Computed values

PBE+D3(BJ) predicts that a (11-20)-oriented surface of In3PAsSb [P3m1, trigonal] (6.5 Å film) (remark: doubtful: it includes the strain energy of another functional's geometry) has a surface energy σ of 0.62 J/m^2.
PET-OMAD-S (machine-learned potential) predicts that a (010)-oriented surface of Ge2N2O [Cmc21, orthorhombic] (8.8 Å film) has a surface energy σ of 1.57 J/m^2.
rSCAN predicts that a (11-20)-oriented surface of BiNaS2 [R-3m, rhombohedral] (16.3 Å film) (remark: doubtful: it includes the strain energy of another functional's geometry) has a surface energy σ of 0.49 J/m^2.
revPBE predicts that the (110) surface of B2 NiAl [Pm-3m] (8.2 Å film) (remark: doubtful: it includes the strain energy of another functional's geometry) has a surface energy σ of 1.45 J/m^2.
MACE-MPA-0 (machine-learned potential) gives a (11-20)-oriented surface of Ga3AsSb2 [P3m1, trigonal] (4.2 Å film) a surface energy σ of 0.38 J/m^2.
rev-vdW-DF2 predicts that a (100)-oriented surface of beta-SrSi2 (8.8 Å film) (remark: doubtful: it includes the strain energy of another functional's geometry) has a surface energy σ of 0.97 J/m^2.
GGA-PBE gives a (001)-oriented surface of HfGa2-type Al2Ti (6.0 Å film) a surface energy σ of 1.68 J/m^2.
EAM (force field) predicts that a (110)-oriented surface of B2 AlCo [Pm-3m, cubic] (10.0 Å film) has a surface energy σ of 1.33 J/m^2.
vdW-DF-C09 predicts that a (110)-oriented surface of GaInSe2 [P4/mmm, tetragonal] (8.6 Å film) (remark: doubtful: it includes the strain energy of another functional's geometry) has a surface energy σ of 0.46 J/m^2.
r²SCAN predicts that a (010)-oriented surface of Al2O3 [Pnnm, orthorhombic] (19.4 Å film) (remark: doubtful: it includes the strain energy of another functional's geometry) has a surface energy σ of 1.83 J/m^2. In the lab, Al2O3 (phase not stated) shows a mean surface energy of 0.905 J/m² (polycrystal).
GGA-PBEsol gives a (100)-oriented surface of NbAs2 [C2/m, monoclinic] (16.4 Å film) (remark: doubtful: it includes the strain energy of another functional's geometry) a surface energy σ of 1.65 J/m^2.
LAK gives a (010)-oriented surface of V2MgO6 [C2/m, monoclinic] (5.2 Å film) (remark: doubtful: it includes the strain energy of another functional's geometry) a surface energy σ of 0.51 J/m^2.
r²SCAN gives a (11-20)-oriented surface of GaInSb2 [P3m1, trigonal] (4.5 Å film) a surface energy σ of 0.36 J/m^2.
MACE-MPA-0 (machine-learned potential) predicts that the (100) surface of MgCu2O3 [Pmmn] (8.1 Å film) has a surface energy σ of 0.79 J/m^2.
DFT-LDA gives a (11-20)-oriented surface of GaBP2 [R3m, rhombohedral] (3.5 Å film) a surface energy σ of 0.72 J/m^2.
GGA-PBE predicts that a (110)-oriented surface of half-Heusler BiPtLu (7.1 Å film) has a surface energy σ of 1.01 J/m^2.
PET-OMat-S (machine-learned potential) gives a (001)-oriented surface of pyrite PtP2 (8.5 Å film) a surface energy σ of 1.31 J/m^2.
r²SCAN predicts that a (11-20)-oriented surface of Zr2Hf2N3 [R3m, rhombohedral] (6.4 Å film) (remark: doubtful: it includes the strain energy of another functional's geometry) has a surface energy σ of 2.44 J/m^2.
MACE-MPA-0 (machine-learned potential) predicts that a (10-10)-oriented surface of TaSiC2 [P63mc, hexagonal] (13.9 Å film) has a surface energy σ of 1.39 J/m^2.
GGA-PBEsol gives a (11-20)-oriented surface of AlIn3P4 [P3m1, trigonal] (10.2 Å film) a surface energy σ of 0.63 J/m^2.
r²SCAN gives a (100)-oriented surface of tetragonal LaOCl (12.4 Å film) a surface energy σ of 0.76 J/m^2.
vdW-DF-cx gives a (010)-oriented surface of Ga3NPAs [Cm, monoclinic] (5.5 Å film) (remark: doubtful: it includes the strain energy of another functional's geometry) a surface energy σ of 0.94 J/m^2.
GGA-PBEsol predicts that a (110)-oriented surface of SnFe3 [Fm-3m, cubic] (6.3 Å film) has a surface energy σ of 1.79 J/m^2.
PET-OMat-S (machine-learned potential) predicts that a (11-20)-oriented surface of NiCoGe2Si2 [R3m, rhombohedral] (7.8 Å film) has a surface energy σ of 1.14 J/m^2.